DFT results

PBE predicts that MgCu4In [F-43m] has a mass per unit volume of 7.36 g/cm³, an E$_{coh}$ per atom of 3.10 eV atom⁻¹ and a density of states at the Fermi level of 0.46 per eV per atom.
r2SCAN predicts that AlMgLaO$_{4}$ [I4mm] has a mass per unit volume of 5.21 g/cm³ and an E$_{coh}$ per atom of 6.12 eV atom⁻¹.
r2SCAN gives Sb$_{6}$O$_{13}$ [Cm] a mass per unit volume of 5.64 g/cm³, a ΔE vs. competing phases of 47 meV per atom and an E$_{coh}$ per atom of 4.17 eV atom⁻¹.
r2SCAN+rVV10 predicts that BeCN2 [P63mc] has a mass per unit volume of 2.28 g/cm³ and an E$_{coh}$ per atom of 5.81 eV atom⁻¹.